First-principles data

When the etch step (*Si)(*SiH)2SiH + H2O(g) → (*SiH)2SiH(OH) + *SiH (H2O breaking the Si-Si back bond) on H-terminated Si(110) (one H per surface Si atom) (1.25 nm² cell) is calculated with r²SCAN+rVV10 (remark: the product has a lower form), the ZPE(product) − ZPE(separated reactants) is 0.00 eV.
We ran r²SCAN+rVV10 on the etch step (*NH)Si(CH3)3 + HF(g) → *NH2 + SiF(CH3)3(g) (HF breaking the last Si-N back bond) on OH-terminated SiO$_{2}$(101) (α-cristobalite, single silanols, 4.9 OH nm⁻²) (1.63 nm² cell) and found that its ΔE$_{ZPE}$ (separated reactants → separated products) is 0.07 eV.